DFT results

Mo at an interstitial site in monoclinic HfO2 (charge +2, spin 1, about Ci symmetry, nucleus: O with 4 Hf at 2.16 to 2.30 Å, 3.12 Å from the atom with the most spin, mean of 2 alike) was studied in DD-PBE0 on HSE06 geometries (remark: the ground state is unsure), where its ¹⁷O A_iso equals -3.30 MHz, its oxygen-17 anisotropic hyperfine constant b, defined by A∥ = a + 2b equals -1.57 MHz, its C_Q(¹⁷O) equals -0.79 MHz and its spin density integrated over the atom's Voronoi cell equals 0.023 electrons.
Within a collision-limit estimate on ωB97M(2)//PBE0-D3(BJ), the gas-phase reaction WF6(NHMe2) → WF6 + HNMe2 (remark: not checked against measurements) is found to have a log10 k_∞ (s⁻¹), upper bound, 200 °C of 11.5 and a log10 k_∞ (s⁻¹), upper bound, 300 °C of 12.8.
Within transition-state theory on rev-vdW-DF2//r2SCAN+rVV10, the reaction Cl* + BuSH → SBu* + HCl (BuSH = butanethiol) on α-cristobalite SiO2(101) surface with 4.9 Cl atoms per nm² (supercell area 1.63 nm², p_gas = 10 Pa) (remark: this method missed its lab check on sticking probabilities) is found to have an Arrhenius activation energy of the reaction from the adsorbed state at 250 °C of 1.35 eV, a log10(k/s⁻¹) from the adsorbed state at 250 °C of -1.6, a log10 of the backward rate constant (s⁻¹) at 250 °C of 0.7 and a log10 of the probability of reaction per gas-surface collision at 250 °C of -15.9.
pseudomorphic Rh on Hf(0001) was studied in DFT-PBEsol (remark: the same calculation in r2SCAN+rVV10 missed its lab check on wetting), where its per-atom energy of deposited monolayer 1 relative to the unstrained bulk metal (negative if the film wets the substrate) equals -0.75 eV, its layer 2 addition energy per atom, relative to the equilibrium bulk metal equals 1.50 eV, its layer 3 addition energy per atom, relative to the equilibrium bulk metal equals 0.46 eV, its change in surface free energy from the first ML at 0 K, with the metal chemical potential set to the bulk metal equals -1.38 J/m2, its average energy per atom to desorb the whole first monolayer as free atoms equals 7.42 eV and its ΔE_bury per atom (first ML beneath one substrate layer) equals -0.13 eV.
Within DFT-r2SCAN, a Ga atom (bonded to 4 O; 3.82 Å from the defect) at an O vacancy holding one H (charge -1; as H on metal; the missing O was bonded to 1 In, 1 Ga and 2 Zn; nearest metals Zn at 1.7 Å, Ga at 2.0 Å, Zn at 2.3 Å, In at 2.5 Å and Zn at 3.2 Å) in a-InGaZnO4 at a low density of 4.75 g/cm³ (remark: such values missed their lab check; a learned potential made the glass; it may ionize in a larger cell; metals trap two of the electrons, and in HSE06 such forms are almost never as stable as charge +1) is found to have a ⁷¹Ga C_Q of 18.2 MHz and an electric field gradient asymmetry parameter of 0.52.
a single Mo adatom on Si(100)-(2×1), with one NH2 and one H on each dimer, and every NH2 on the same side of the row (surface reaction allowed) was studied in r2SCAN+rVV10 (remark: this method missed its lab check; may include a change of the surface itself; an atom lies within the surface; it reacts with the surface, and a lower structure may well be missing), where its adsorption energy relative to the isolated gas-phase atom (positive = exothermic) equals 3.20 eV.
Within r2SCAN+rVV10, an unsupported (100) slab of rutile GeO2 (space group P42/mnm) containing 2 cation layers (adsorbate-free) (remark: not checked against measurements; the film left that phase as it relaxed, and what it became depends on the search) is found to have a slab energy in excess of the bulk crystal divided by the total area of both surfaces of 1.017 J/m2, a relative energy E_rel (bulk P42/mnm rutile = 0) of 803.9 meV per cation and a vacuum-level difference ΔE_vac between the two sides (absolute value) of 0.00 eV.
Within RPBE on rescaled r2SCAN geometries, a free-standing 2.18 nm thick (111) film of NiSi2 in Fm-3m (21 atomic layers, both faces Si-terminated and cut 0.78 Å above the next Ni layer) is found to have a density of states at the Fermi level of 0.324 states/(eV atom).
Within HSE06 on r2SCAN geometries, La2O3 in P-3m1 (A-type structure, in shear on (0001) along [-12-10], other stresses relaxed) (remark: the same calculation in r2SCAN missed its lab check; another distortion may set in much earlier; the structure may change to another form before the highest stress; the functionals may not fail in the same way; the indices depend on the axes' setting, which may be turned 180° about c from the usual one) is found to have an ideal shear strength (estimated at the r2SCAN peak strain) of 5.70 GPa.
A substitutional Se impurity at the Si site in zinc blende Si0.5Ge0.5 (ordered alloy, total magnetic moment 1 μB for q = +1 and 0 μB for q = 0) was studied in DFT-r2SCAN (remark: this method missed its lab check), where its (1+/0) CTL above the VBM equals 0.51 eV and its (1+/0) CTL below the CBM equals 0.26 eV.
The initial uptake of tricarbonyl(cycloheptatriene)molybdenum after the inhibitor bis(dimethylamino)dimethylsilane (100 Pa; a full layer wherever it stays) on bare Mo(110) versus amorphous SiO2 with 4.1 OH per nm² (precursor at 10 Pa) was studied in transition-state theory on r2SCAN+rVV10 (no better than guessing on published processes) (remark: this method missed its lab check on sticking probabilities; first steps on ideal surfaces, not a film's selectivity; one patch of a glass that a learned potential made; the slab has a lower form; this approach missed its lab check on selectivity; uptake on Mo(110) is rough; uptake on SiO2 is rough), where its log10 uptake rate on Mo(110) minus log10 uptake rate on SiO2 at 150 °C equals 3.4, its log10 uptake rate on Mo(110) minus log10 uptake rate on SiO2 at 250 °C equals 2.4 and its log10 uptake rate on Mo(110) minus log10 uptake rate on SiO2 at 350 °C equals 1.7.
the gas-phase dissociative electron attachment e⁻ + CoF4 → CoF3⁻ + F was studied in PBE0-D3(BJ)//ωB97X-D3(BJ) (remark: not checked against measurements), where its reaction threshold energy from thermochemistry at 0 K equals -1.92 eV.